ring-opening reaction of cyclo[CCHCHCHCHCH]* to adsorbed CHCHCHCHCHC over Ni(111) | harmonic transition-state theory on RPBE//rev-vdW-DF2 | log10 k$_f$(200 °C) in s⁻¹: 5.8 | log10 k$_f$(300 °C) in s⁻¹: 7.0 | log10 k$_f$(400 °C) in s⁻¹: 7.9 | decadic logarithm of the backward rate coefficient in s⁻¹ at 300 °C: 8.8
the reaction Al(CH3CH(CH2)CH3)2(acac)* → Al(CH3CH(CH2)CH3)(acac)* + CH3CH(CH2)CH3* on Al/Ni-terminated NiAl(110), acac: acetylacetonate | harmonic transition-state theory on r²SCAN+rVV10//rev-vdW-DF2 (remark: the same calculation in rev-vdW-DF2 missed its lab check on barriers) | log10 k$_f$(200 °C) in s⁻¹: 5.2 | log10 k$_f$(300 °C) in s⁻¹: 6.6 | log10 k$_f$(400 °C) in s⁻¹: 7.7 | log10(k$_{rev}$/s⁻¹) at 300 °C, per site at unit coverages: 2.0 | base-10 logarithm of the reactive sticking coefficient at 300 °C: -2.1